First-principles data

Formula, Case, Method, Remark, Result
Sb on Ta's site in amorphous Ir45Ta55, mean over sites, r2SCAN, not checked against measurements; a learned potential made the glass; only 2 sites gave a value; sites were chosen for an easy hop of the host's atom, binding energy to a neighbouring Ta vacancy (positive if they attract) 0.44 eV; barrier to hop into a neighbouring Ta vacancy 0.12 eV
Pt at an Ta site in a-Ta50Si20N30, site average, r2SCAN, not checked against measurements; a learned potential made the glass; sites were chosen for an easy hop of the host's atom, binding energy to a neighbouring Ta vacancy (positive if they attract) 0.25 eV
Rh at an Ta site in a-Ta39Al14N47, site average, PBEsol on r2SCAN geometries, not checked against measurements; a learned potential made the glass; only 1 site gave a value; sites were chosen for an easy hop of the host's atom, binding energy to a neighbouring Ta vacancy (positive if they attract) -0.44 eV; activation energy of the vacancy hop relative to Ta's own (barrier difference less binding) 0.46 eV
P on Ta's site in amorphous Ni50Ta50, mean over sites, PBEsol on r2SCAN geometries, not checked against measurements; a learned potential made the glass; only 1 site gave a value; sites were chosen for an easy hop of the host's atom, binding energy to a neighbouring Ta vacancy (positive if they attract) -0.02 eV
P on Ta's site in amorphous TaB2, mean over sites, PBEsol on r2SCAN geometries, not checked against measurements; a learned potential made the glass; some hops differ from the host atom's; sites were chosen for an easy hop of the host's atom, binding energy to a neighbouring Ta vacancy (positive if they attract) 0.32 eV
Li at an Ta site in a-Ru37Ta37N26, site average, PBEsol on r2SCAN geometries, not checked against measurements; a learned potential made the glass; only 2 sites gave a value; sites were chosen for an easy hop of the host's atom, binding energy to a neighbouring Ta vacancy (positive if they attract) -0.11 eV
Ag at an Ta site in a-Ni50Ta50, site average, RPBE on r2SCAN geometries, not checked against measurements; a learned potential made the glass; only 2 sites gave a value; sites were chosen for an easy hop of the host's atom, binding energy to a neighbouring Ta vacancy (positive if they attract) 0.19 eV; barrier to hop into a neighbouring Ta vacancy 0.15 eV
Pt on Ta's site in amorphous Ir45Ta55, mean over sites, r2SCAN, not checked against measurements; a learned potential made the glass; only 2 sites gave a value; sites were chosen for an easy hop of the host's atom, binding energy to a neighbouring Ta vacancy (positive if they attract) -0.57 eV; barrier to hop into a neighbouring Ta vacancy 0.29 eV
Li at an Ta site in a-Ta40W35Si25, site average, r2SCAN, not checked against measurements; a learned potential made the glass; only 2 sites gave a value; sites were chosen for an easy hop of the host's atom, binding energy to a neighbouring Ta vacancy (positive if they attract) 0.23 eV; barrier to hop into a neighbouring Ta vacancy 0.17 eV; activation energy of the vacancy hop relative to Ta's own (barrier difference less binding) -1.00 eV